Computed values

Task: estimate the r2SCAN result for the MgS(001) surface in P4.
Answer: E_surf 0.5 J/m²

Task: estimate the r2SCAN result for Al3Ir4ZrCa in P4/mmm.
Answer: volume 17 A^3/atom

Task: estimate the r2SCAN result for BiSc3(BO3)4 in R-3.
Answer: theoretical Eg 4.2 eV

Q: What does r2SCAN+rVV10 give for InGaTe2 in Pnma?
A: The theoretical smallest direct band-gap energy Eg,dir is 0.68 eV.

Task: estimate the r2SCAN result for Th2PO2 in P-3m1.
Answer: ΔHf -3.1 eV atom⁻¹

Q: What does r2SCAN give for HfGa7In9Cu18EuO36 in P3m1 (remark: the magnetic order is undecided)?
A: The magnetic moment per atom is 0.1 μB per atom.

Q: What does r2SCAN+rVV10 give for SnZn2SiN4 in Pna21?
A: The shear modulus G is 89 GPa and the E-modulus is 229 GPa.

Task: estimate the a search for surface states (r2SCAN) result for AuAgRaGeS4 in P21.
Answer: semilocal-DFT surface bandgap 1.50 eV

Q: What does HSE06 with spin-orbit coupling give for Sr4Sb2O in I-42d?
A: The theoretical Eg is 1.1 eV.

Task: estimate the r2SCAN result for the (01-15) surface of Ga2Ti4N3 in P-3m1.
Answer: vacuum work function 3.6 eV

Task: estimate the r2SCAN result for the Mo2VB4(010) surface in Immm.
Answer: E_surf 3.1 J/m²

Task: estimate the r2SCAN+rVV10 result for InCsB2N2 in P-6m2.
Answer: weighted surface energy of the Wulff shape 0.25 J/m², percentage of total facet area from the dominant form in the equilibrium morphology 84 %, flatness of the minimum-surface-energy crystal shape 10.87, elongation of the Wulff shape 1 and sphericity Ψ of the equilibrium particle shape 0.43

Task: estimate the r2SCAN result for V4ThDy3O12 in P21/m.
Answer: density 8.05 g/cc, formation energy with respect to competing phases 26 meV per atom and DOS at the Fermi level 0.13 per eV per atom

Q: What does r2SCAN give for the Au2Ag13CuPt8(021) surface in Cm?
A: The E_surf is 1.2 J/m².

Task: estimate the r2SCAN+rVV10 result for AlInMgS4 in P4122.
Answer: volume 20 A^3/atom

Q: What does r2SCAN give for Ta2CSe2 in P-3m1?
A: The magnetic moment per atom is 0.0 μB per atom.

Q: What does r2SCAN+U give for TiWP3O12 in R3c?
A: The theoretical Eg is 1.7 eV.

Task: estimate the r2SCAN result for the Ir3KO6(0001) surface in P63/m.
Answer: E_surf 0.3 J/m²

In experiments on Nb2O5 (U3O8 type), the band gap is 3.3 eV. In experiments on Nb2O5 (orthorhombic, Pbam), the band gap is 3.5 eV.
Q: What does HSE06 give for R-Nb2O5 in C2/m?
A: The theoretical smallest direct band-gap energy Eg,dir is 4.43 eV and the theoretical band gap including spin-orbit coupling is 3.72 eV.

Q: What does HSE06 give for Nb2AlN3 in P63/mmc?
A: The theoretical Eg is 0.0 eV.

Task: estimate the r2SCAN+rVV10 result for Ti3HfMg4N8 in P2/m.
Answer: ΔHf -1.6 eV atom⁻¹

Task: estimate the r2SCAN+rVV10 result for Sn2Ru8Fe2Ti5Si3 in C2/m.
Answer: ΔHf -0.7 eV atom⁻¹

Task: estimate the r2SCAN result for ZnIr in C2/m (no spin).
Answer: volume 14 A^3/atom

Task: estimate the r2SCAN result for TcCoB in Pnma.
Answer: density 9.53 g/cc, formation energy with respect to competing phases 18 meV per atom, cohesion energy 5.96 eV atom⁻¹ and DOS at the Fermi level 0.67 per eV per atom